First-principles data

Task: estimate the DFT-r2SCAN result for SrMn2P4 (I4/mmm).
Answer: mean Bader basin volume (Sr) 18.6 Å³, mean Bader basin volume (Mn) 12.8 Å³ and mean Bader basin volume (P) 20.4 Å³

Q: What does DFT-r2SCAN give for Y3Mg3AgZn2 (P-62m)?
A: The mean Bader basin volume (Y) is 18.9 Å³, the mean Bader basin volume (Mg) is 9.5 Å³, the mean Bader basin volume (Ag) is 44.5 Å³ and the mean Bader basin volume (Zn) is 38.4 Å³.

Q: What does DFT-r2SCAN give for Ca3 Cd1 S4 (P4/mmm)?
A: The mean Bader basin volume (Ca) is 13.1 Å³, the mean Bader basin volume (Cd) is 17.6 Å³ and the mean Bader basin volume (S) is 30.6 Å³.

Task: estimate the r²SCAN+rVV10 result for F1 Sb3 Sr5 (I4/mcm).
Answer: mean Bader basin volume (Sr) 21.4 Å³, mean Bader basin volume (Sb) 55.9 Å³ and mean Bader basin volume (F) 16.3 Å³

Task: estimate the DFT-r2SCAN result for B4 Os3 Sc1 (Cmcm).
Answer: mean Bader basin volume (Sc) 9.4 Å³, mean Bader basin volume (Os) 15.5 Å³ and mean Bader basin volume (B) 7.3 Å³

Q: What does DFT-r2SCAN give for ScIr5Ga4 (P4/mmm)?
A: The mean Bader basin volume (Sc) is 9.8 Å³, the mean Bader basin volume (Ir) is 19.1 Å³ and the mean Bader basin volume (Ga) is 9.8 Å³.

Task: estimate the DFT-r2SCAN result for LaPd2Cu (Pnma).
Answer: mean Bader basin volume (La) 20.6 Å³, mean Bader basin volume (Pd) 20.4 Å³ and mean Bader basin volume (Cu) 13.4 Å³

Task: estimate the DFT-r2SCAN result for Sb1 Sn1 Ti4 (I4mm).
Answer: mean Bader basin volume (Ti) 13.5 Å³, mean Bader basin volume (Sn) 29.9 Å³ and mean Bader basin volume (Sb) 30.5 Å³

Task: estimate the DFT-r2SCAN result for Ag1 Al6 Au12 (R-3).
Answer: mean Bader basin volume (Ag) 16.7 Å³, mean Bader basin volume (Au) 22.4 Å³ and mean Bader basin volume (Al) 7.2 Å³

Q: What does r²SCAN+U give for K4 O12 Pd1 Pu3 (Im-3m)?
A: The mean Bader basin volume (K) is 17.7 Å³, the mean Bader basin volume (Pd) is 14.8 Å³, the mean Bader basin volume (Pu) is 13.6 Å³ and the mean Bader basin volume (O) is 14.2 Å³.

Q: What does DFT-r2SCAN give for Cu2 S3 Se1 Sn1 Zn1 (P1)?
A: The mean Bader basin volume (Cu) is 14.3 Å³, the mean Bader basin volume (Zn) is 13.5 Å³, the mean Bader basin volume (Sn) is 19.4 Å³, the mean Bader basin volume (Se) is 28.5 Å³ and the mean Bader basin volume (S) is 24.9 Å³.

Task: estimate the DFT-r2SCAN result for Ba1 P2 Pd2 (P4/mmm).
Answer: mean Bader basin volume (Ba) 25.9 Å³, mean Bader basin volume (Pd) 19.1 Å³ and mean Bader basin volume (P) 20.3 Å³

Task: estimate the DFT-r2SCAN result for Ge1 Si1 Y1 (Cmcm).
Answer: mean Bader basin volume (Y) 15.5 Å³, mean Bader basin volume (Ge) 23.7 Å³ and mean Bader basin volume (Si) 23.4 Å³

Task: estimate the DFT-r2SCAN result for Mg1 Rh1 Ru1 Zr1 (P4mm).
Answer: mean Bader basin volume (Mg) 5.4 Å³, mean Bader basin volume (Zr) 12.7 Å³, mean Bader basin volume (Ru) 23.3 Å³ and mean Bader basin volume (Rh) 23.4 Å³

Q: What does DFT-r2SCAN give for N2 Nb1 O2 Ta1 (C2/m)?
A: The mean Bader basin volume (Ta) is 9.6 Å³, the mean Bader basin volume (Nb) is 10.1 Å³, the mean Bader basin volume (O) is 15.2 Å³ and the mean Bader basin volume (N) is 14.9 Å³.

Q: What does DFT-r2SCAN give for Ga1 La1 Ni4 (Cmmm)?
A: The mean Bader basin volume (La) is 19.6 Å³, the mean Bader basin volume (Ni) is 13.4 Å³ and the mean Bader basin volume (Ga) is 14.2 Å³.

Q: What does DFT-r2SCAN give for K1 O7 P2 Y1 (P2₁/c)?
A: The mean Bader basin volume (K) is 21.6 Å³, the mean Bader basin volume (Y) is 12.6 Å³, the mean Bader basin volume (P) is 2.8 Å³ and the mean Bader basin volume (O) is 17.7 Å³.

Q: What does r²SCAN+rVV10 give for I2 La2 P1 (P-3m1)?
A: The mean Bader basin volume (La) is 23.4 Å³, the mean Bader basin volume (P) is 33.0 Å³ and the mean Bader basin volume (I) is 48.0 Å³.

Task: estimate the DFT-r2SCAN result for Fe3 Mn1 Ti4 (P4/mmm).
Answer: mean Bader basin volume (Ti) 9.6 Å³, mean Bader basin volume (Mn) 16.1 Å³ and mean Bader basin volume (Fe) 16.1 Å³

Q: What does r²SCAN+rVV10 give for Br7 Se1 Ta3 (P3m1)?
A: The mean Bader basin volume (Ta) is 14.2 Å³, the mean Bader basin volume (Se) is 27.6 Å³ and the mean Bader basin volume (Br) is 30.3 Å³.

Q: What does DFT-r2SCAN give for Ag3 Ga4 In1 La2 (P-4m2)?
A: The mean Bader basin volume (La) is 23.7 Å³, the mean Bader basin volume (Ag) is 22.6 Å³, the mean Bader basin volume (In) is 23.2 Å³ and the mean Bader basin volume (Ga) is 19.5 Å³.

Q: What does DFT-r2SCAN give for Nb1 Pt8 Ta2 (C2/m)?
A: The mean Bader basin volume (Ta) is 11.8 Å³, the mean Bader basin volume (Nb) is 11.8 Å³ and the mean Bader basin volume (Pt) is 17.4 Å³.

Task: estimate the DFT-r2SCAN result for Fe1 Ir4 V5 (P4/mmm).
Answer: mean Bader basin volume (V) 9.3 Å³, mean Bader basin volume (Fe) 13.4 Å³ and mean Bader basin volume (Ir) 18.4 Å³

Q: What does r²SCAN+rVV10 give for Bi1 Ir1 La3 O1 (P2₁/m)?
A: The mean Bader basin volume (La) is 24.9 Å³, the mean Bader basin volume (Ir) is 35.5 Å³, the mean Bader basin volume (Bi) is 51.7 Å³ and the mean Bader basin volume (O) is 13.8 Å³.

Task: estimate the r²SCAN+rVV10 result for Fr1 Te2 Yb1 (R-3m).
Answer: mean Bader basin volume (Fr) 44.1 Å³, mean Bader basin volume (Yb) 17.1 Å³ and mean Bader basin volume (Te) 48.5 Å³

Task: estimate the r²SCAN+U result for Ga2 Na3 Ni1 O6 (C2/m).
Answer: mean Bader basin volume (Na) 7.5 Å³, mean Bader basin volume (Ni) 7.8 Å³, mean Bader basin volume (Ga) 7.2 Å³ and mean Bader basin volume (O) 12.7 Å³

Q: What does DFT-r2SCAN give for Ni1 P1 V1 (Pnma)?
A: The mean Bader basin volume (V) is 9.6 Å³, the mean Bader basin volume (Ni) is 10.6 Å³ and the mean Bader basin volume (P) is 14.8 Å³.

Task: estimate the DFT-r2SCAN result for Ca2B6O11 (P21/c).
Answer: mean Bader basin volume (Ca) 11.9 Å³, mean Bader basin volume (B) 1.3 Å³ and mean Bader basin volume (O) 13.9 Å³

Q: What does r²SCAN+U give for Co1 Fe3 Ni2 O24 P6 (R3)?
A: The mean Bader basin volume (Ni) is 10.1 Å³, the mean Bader basin volume (Co) is 7.5 Å³, the mean Bader basin volume (Fe) is 7.3 Å³, the mean Bader basin volume (P) is 2.8 Å³ and the mean Bader basin volume (O) is 14.9 Å³.

Task: estimate the DFT-r2SCAN result for Al3 Ga1 Sc6 (P2₁/m).
Answer: mean Bader basin volume (Sc) 13.7 Å³, mean Bader basin volume (Ga) 30.7 Å³ and mean Bader basin volume (Al) 29.9 Å³

Task: estimate the r²SCAN+U result for Cl4 O2 Pu1 Rb2 (C2/m).
Answer: mean Bader basin volume (Rb) 28.6 Å³, mean Bader basin volume (Pu) 15.8 Å³, mean Bader basin volume (O) 18.9 Å³ and mean Bader basin volume (Cl) 33.6 Å³

Task: estimate the DFT-r2SCAN result for CaCu2AlSi (Imm2).
Answer: mean Bader basin volume (Ca) 13.3 Å³, mean Bader basin volume (Cu) 18.6 Å³, mean Bader basin volume (Al) 9.8 Å³ and mean Bader basin volume (Si) 24.3 Å³